DFT results

[r2SCAN] Co3Ni2Si10 in C2/m: average volume per atom = 12.6 Å³ per atom
[LDA] ordered Sn₀.₂₅Ge₀.₁₂₅Si₀.₆₂₅ in Pm, under biaxial strain of +3% in the (100) plane: average volume per atom = 24.2 Å³ per atom